DFT results

Compound	Space group	System	Functional	Remark	Result
SrAu2Ge2	I4/mmm, tetragonal	r2SCAN structure	HSE06 + Boltzmann transport with a constant mean free path	the same calculation in r2SCAN missed its lab check	apparent charge-carrier density from the modulus of the mean Hall constant at 295 K 11.1 ×10²² cm⁻³; Hall mobility per nm of mean free path at 295 K 0.387 cm²/(V s)
bare Ir(111)	-	reaction Hf(NMe2)4 → Hf(NMe2)3* + NMe2* (dissociative adsorption), 1.02 nm² cell	rev-vdW-DF2//r²SCAN+rVV10	not checked against measurements	adsorption energy prior to reaction, negative for binding -3.38 eV; overall reaction energy, from the separated reactants to the product -2.81 eV; ΔE_rxn from the separated reactants to the product, at the most favourable site found -3.11 eV
the gas-phase dissociative electron attachment e⁻ + ZrCl3(OEt) → ZrCl3 + OEt⁻	-	-	ωB97M-V//ωB97X-D3(BJ)	not checked against measurements	thermochemical threshold at 0 K 3.39 eV
a Si vacancy near the interface of SiO2 on Si(110)	-	4.7 Å into the Si from interface 1, at a site bonded to 4 Si	DFT (r2SCAN)	one site in one model; one charge is only metastable; a nearby site is lower; a lower state of another sort isn't counted; the same calculation in HSE06 missed its lab check	ε(+2/+1) − E_VBM, Si -0.33 eV; ε(+1/0) − E_VBM, Si -0.26 eV
Si(100)-(2×1), with one H on each dimer atom	-	reaction AsH3 → AsH2* + H* (opening one of the surface's Si-Si bonds), 1.18 nm² cell	HSE06-D3(BJ)//r²SCAN+rVV10	not checked against measurements	reaction energy to the adsorbed products, relative to the separated reactants -0.57 eV
InGaZnO4 (amorphous)	-	Ga atom (neighbours O at 1.84, 1.88, 2.01 and 2.02 Å; H at 1.67 Å; nearest metal Zn at 3.11 Å; 1.67 Å from the defect) at an O vacancy holding one H (charge -1; as H on metal; the missing O was bonded to 1 In, 1 Ga and 2 Zn; nearest metals Ga at 1.7 Å, Zn at 2.0 Å, Zn at 2.4 Å, In at 3.1 Å and Ga at 3.2 Å)	r²SCAN ΔSCF	not checked against measurements; a learned potential made the glass; it may ionize in a larger cell; metals trap two of the electrons, and in HSE06 such forms are almost never as stable as charge +1; without the cell's charged background, about 0.2 eV higher per unit of positive charge	Ga 2p core-level binding energy shift relative to the Ga average in the defect-free film -0.49 eV
the fifth transition state in the aqueous oxidation of the Ga-As bond of GaCl2(H2O)-AsH2 (a cluster model of GaAs) by Br2	-	3 further explicit waters, etchant at 1 mol/L, multistep oxidation; at this point: H transfer	ωB97M-V/SMD//B3LYP-D4	-	WBI of the Ga–As bond to the leaving group 0.60; IAO charge on the central Ga atom 0.71 e; IAO charge on the leaving As 0.79 e
SiH3OC(CH3)(CHC(CH3)(O)) adsorbed on Mo(321)	-	-	rev-vdW-DF2	this method missed its lab check on binding energies; a lower, chelated state may have been missed; some starts fell apart, so it may be short-lived	harmonic-oscillator adsorption free energy at 10 Pa, 200 °C -2.74 eV; harmonic-oscillator adsorption free energy at 10 Pa, 300 °C -2.41 eV; harmonic-oscillator adsorption free energy at 10 Pa, 400 °C -2.08 eV
amorphous indium gallium oxide with an atomic In:Ga ratio of 2:1	-	In atom (neighbours O at 2.06, 2.18, 2.21, 2.34 and 2.52 Å; H at 1.76 Å; nearest metal Ga at 3.25 Å; 1.76 Å from the defect) at interstitial H (charge -1; as H on metal; nearest metals In at 1.8 Å, In at 2.2 Å, Ga at 2.3 Å, In at 2.6 Å and Ga at 3.5 Å)	DFT (r2SCAN)	such values missed their lab check, which had only other elements; a learned potential made the glass; usually not the lowest form at this charge; the sign means little, as η is near 1	¹¹⁵In NMR quadrupolar coupling parameter C_Q -384 MHz; EFG tensor asymmetry 0.97
amorphous In-Ga-Zn oxide (In:Ga:Zn = 1:2:1)	-	In atom (bonded to 6 O at 2.11 to 2.30 Å), defect-free, quenched sample 1	HSE06 on r²SCAN geometries	such values missed their lab check, which had only other elements; a learned potential made the glass	¹¹⁵In NMR quadrupolar coupling parameter C_Q -96 MHz
the gas-phase ion-pair formation e⁻ + GaCl(NEtMe) → Ga(NEtMe)⁺ + Cl⁻ + e⁻	-	-	r²SCAN-D4//ωB97X-D3(BJ)	not checked against measurements	thermochemical threshold at 0 K 6.34 eV
Sn on Ta's site in amorphous Ru37Ta37N26	-	mean over sites	DFT (r2SCAN)	not checked against measurements; a learned potential made the glass; only 2 sites gave a value	ΔE_sub, reference: bulk Sn, bulk Ta 2.65 eV
a Si dangling bond (backed by three Si) near the interface of HfO2/SiO2 on Si(001)	-	0.4 Å into the Si from interface 1, the upper (001) face of Si against SiO2, total charge 0, reaction: Si-H → bare Si + H in a nearby bond	HSE06 + transition-state theory with a kT/h prefactor	one path at one site in one model; this method missed its lab check	log10(k_forward [s⁻¹]), ZPE included, at 125 °C -18.4; log10(k_forward [s⁻¹]), ZPE included, at 400 °C -5.4
the gas-phase dissociative ionization e⁻ + SnH2I → SnHI + H⁺ + 2 e⁻	-	-	r²SCAN-D4//ωB97X-D3(BJ)	not checked against measurements	thermochemical threshold at 0 K 15.32 eV
gas-phase dissociative electron attachment e⁻ + AsH(iPr) → As(iPr) + H⁻	-	-	ωB97M-V//ωB97X-D3(BJ)	not checked against measurements	thermochemical threshold at 0 K 2.16 eV
solution reaction HCl + Sn(OH)3(OSn(OH)3) → SnCl(OH)3 + Sn(OH)4 (solvent: water)	-	undissociated molecules at 1 mol/L in pure water, no explicit solvent	LC-ωPBE-D3(BJ)/SMD//B3LYP-D4	checked against only a few measurements	reaction Gibbs energy ΔrG at 25 °C -63.0 kJ mol⁻¹
the gas-phase ion-pair formation e⁻ + NbO2Br → NbOBr⁺ + O⁻ + e⁻	-	-	ωB97M-V//ωB97X-D3(BJ)	not checked against measurements	thermochemical threshold at 0 K 12.95 eV
single Ru adatom on monolayer h-BN	-	-	transition-state theory on r²SCAN+rVV10	this method missed its lab check on barriers	Γ_hop per path in the easiest direction at 25 °C 5.2e+06 s⁻¹; Γ_hop per path in the easiest direction at 100 °C 7.6e+07 s⁻¹; Γ_hop per path in the easiest direction at 250 °C 1.6e+09 s⁻¹; Γ_hop per path in the easiest direction at 400 °C 8.7e+09 s⁻¹
atomic carbon overlayer on the Si/Ti-terminated (131) surface of C54-phase TiSi2 (a < b < c setting)	-	1.11 nm² cell	rev-vdW-DF2	the surface itself rearranges; lies above a mixture of thinner and denser layers in rev-vdW-DF2; may be far too high, as forms that rebuild the surface were set aside	Φ at 9.0 adsorbates per nm² 4.86 eV; average QTAIM (Bader) charge per adsorbate at 9.0 nm⁻² -2.28 e
dual cation-doped m-HfO2 (P21/c) with Gd on 12.5% and Ge on 6.25% of cation sites and charge-compensating vacancies on 3.12% of O sites	-	stress-free, one quasi-random Hf26Gd4Ge2O62 cell	r²SCAN+rVV10	a more distorted form of the stress-free monoclinic phase is lower	average transverse effective charge Z*T of Gd 3.94 e; average transverse effective charge Z*T of Hf 5.04 e; average transverse effective charge Z*T of Ge 4.36 e; average transverse effective charge Z*T of O -2.51 e
YAG (Y3Al5O12)	Ia-3d, cubic	phosphorus interstitial	hybrid DFT (HSE06)	a lower state may be missing; this method missed its lab check	most positive stable charge state 5 e
the reaction CH2NH* → CH2N* + H* on Si-terminated TaSi2(10-12)	-	-	harmonic transition-state theory on optB88-vdW//rev-vdW-DF2	the same calculation in rev-vdW-DF2 missed its lab check on barriers; the surface itself rearranges	log10(k1/s⁻¹), forward step, T = 200 °C 4.9; log10(k1/s⁻¹), forward step, T = 300 °C 6.4; log10(k1/s⁻¹), forward step, T = 400 °C 7.4; log10(k_rev/s⁻¹) at 300 °C, per site at unit coverages 3.2; log10 of the reactive sticking coefficient at 300 °C 0.0
NbAl3	I4/mmm, tetragonal	D022 structure, in tension along [110], other stresses relaxed	DFT (r2SCAN)	-	relative change in volume ΔV/V0 under 1% tensile strain 0.7 %; relative change in volume ΔV/V0 under 2.5% tensile strain 1.9 %; relative change in volume ΔV/V0 under 5% tensile strain 3.8 %; relative change in volume ΔV/V0 under 7.5% tensile strain 5.6 %; relative change in volume ΔV/V0 under 10% tensile strain 7.4 %; relative change in volume ΔV/V0 under 12.5% tensile strain 9.2 %
Ga on Al's site near the interface of amorphous Al2O3 on amorphous InGaZn4O7	-	5.2 Å into the amorphous Al2O3 from interface 1, at a site bonded to 4 O	hybrid DFT (HSE06)	one site in one model; shallow levels aren't counted	Fermi-level-independent charge state in the band gap of amorphous InGaZn4O7 0.00 e